According to rev-vdW-DF2//r2SCAN+rVV10, the reaction Si-H* + Si2Cl6 → Si-Si(SiCl3)Cl2* + HCl (ligand exchange on a hydrogen-ended surface; SiCl3 = trichlorosilyl) on Si(111), with one H on each top Si atom (1.15 nm² cell) (remark: not checked against measurements) has an activation barrier (from the adsorbed state) of 2.20 eV, a transition-state energy (relative to the separated reactants) of 1.83 eV, a reverse barrier (from the adsorbed products) of 1.66 eV and an overall barrier (largest rise from any state to a later one, desorption included) of 2.20 eV. According to optB88-vdW//r2SCAN+rVV10, the reaction O-H* + MoO2(acac)2 → O-MoO(OH)(acac)2* (MoO2(acac)2 = bis(acetylacetonato)dioxomolybdenum) on β-Si3N4(0001) with 6.0 OH and 6.0 NH per nm² (1.50 nm² cell) (remark: r2SCAN+rVV10 missed its lab check on barriers; a higher saddle may lie on the way; an unconfirmed saddle; the slab has a lower form) has an activation barrier (from the adsorbed state) of 1.29 eV and a transition-state energy (relative to the separated reactants) of -0.26 eV. At the HSE06-D3(BJ)//r2SCAN+rVV10 level, the reaction PH* → P* + H* (decomposition of an adsorbed fragment; the group's H moves to a surface Si atom that is two bonds from its site) bridging the two atoms of one dimer (Si and Si) on otherwise clean Si<sub>0.5</sub>Ge<sub>0.5</sub>(001)-(2×1) coherently strained to Si (−2.0% strain) (cell cross-section 2.36 nm² parallel to the surface) (remark: r2SCAN+rVV10 missed its lab check on barriers; one random arrangement of the alloy; the path was followed in a higher electronic state) shows an activation barrier of 1.21 eV and a reverse barrier of 1.11 eV. At the RPBE//r2SCAN+rVV10 level, the reaction O-SiHCl2* + H2O + H2O → O-SiHCl(OH)* + HCl + H2O (co-reactant's ligand exchange; following O-H* + SiHCl3 → O-SiHCl2* + HCl; the grafted Si is bonded to one O of the surface) on alpha-cristobalite SiO<sub>2</sub> (101) surface, single silanol coverage 4.9 /nm² (cell cross-section 1.63 nm² parallel to the surface) (remark: r2SCAN+rVV10 missed its lab check on barriers; a higher saddle may lie on the way) shows an activation barrier (from the adsorbed state) of 0.76 eV, a transition-state energy (relative to the separated reactants) of 0.28 eV, a reverse barrier (from the adsorbed products) of 0.81 eV and an overall barrier (largest rise from any state to a later one, desorption included) of 0.76 eV.